Computed values

r²SCAN gives Ta8VN9 in R3m (small pair separation) (remark: doubtful: the cell, or its vacuum, may be too small for this result) an interaction energy of the pair (negative for attraction) of 0.071 eV. r²SCAN gives the (010) surface of CdZn3Te4 in Cm (4.4 Å film) an electron affinity of 2.90 eV. r²SCAN predicts that Zr-site Ti (site 2 of 2) in ScZr3Rh12 in P4/mmm (1 in every 6 substituted) has a density of states within about 0.4 eV of the Fermi level of 0.847 states/eV per atom. r2SCAN+D3(BJ)-ATM predicts that a neutral vacancy on the O sublattice (site 1 of 4) in ordered Sn0.5Ge0.25Si0.25O2 in Imm2 (relative to the pure elements, supercell of 36 atoms) (remark: doubtful: it includes the strain energy of another functional's geometry) has a formation energy of 4.31 eV.